DFT results

[r2SCAN meta-GGA] La2CoAg (P21/m, monoclinic), (010) surface, 11.1 Å thin film: DOS within ~0.2 eV of EF = 0.874 states/eV per atom
[r2SCAN meta-GGA] Zr5S2 (C2/c, monoclinic), (001) surface, 9.6 Å thin film: DOS within ~0.2 eV of EF = 0.873 states/eV per atom
[rMS-RPBEl] TaWS3Se (Cm, monoclinic): DOS within ~0.2 eV of EF = 0.460 states/eV per atom
[HSE06 hybrid DFT] Pt2NiCuAl6 (P3m1), (11-20) surface, 4.1 Å film (remark: doubtful): DOS within ~0.2 eV of EF = 0.306 states/eV per atom
[GGA-PBEsol] LaFeIrSi2 (I-4m2), (100) surface, 12.2 Å film: DOS within ~0.2 eV of EF = 0.666 states/eV per atom, spin polarization around the Fermi energy = -11.52 %, maximum local spin moment = 1.953 μ_B
[r2SCAN meta-GGA] MnSeF (P3m1, trigonal), two-dimensional structure, thickness 1 layer: DOS within ~0.2 eV of EF = 0.311 states/eV per atom, spin polarization around the Fermi energy = 99.99 %, maximum local spin moment = 3.995 μ_B
[GGA-PBEsol] IrRhNi2Al4, (11-20) film, about 8 Å thick ({110} on the underlying cubic axes): DOS within ~0.2 eV of EF = 0.413 states/eV per atom
[r2SCAN meta-GGA] Ti2VIr3 (P4/mmm, tetragonal), (101) surface, 11.0 Å thin film: DOS within ~0.2 eV of EF = 0.560 states/eV per atom
[BLYP] Pt3Pd2Zn4 (P-3m1, trigonal), (10-11) surface, 10.1 Å thin film: DOS within ~0.2 eV of EF = 0.325 states/eV per atom
[r2SCAN meta-GGA] AuCu2Sn4, (0001)-oriented film, thickness t ≈ 9 Å (ordered-cell indices), Pb substitution at the outermost Sn sites: DOS within ~0.2 eV of EF = 0.422 states/eV per atom
[HSE06 hybrid DFT] dhcp FeH, (11-20) surface, 6.5 Å thin film: DOS within ~0.2 eV of EF = 0.162 states/eV per atom, spin polarization around the Fermi energy = -34.47 %, maximum local spin moment = 2.865 μ_B
[N12] MoPd5 (P-62m, hexagonal), (10-10) surface, 16.5 Å thin film: DOS within ~0.2 eV of EF = 1.018 states/eV per atom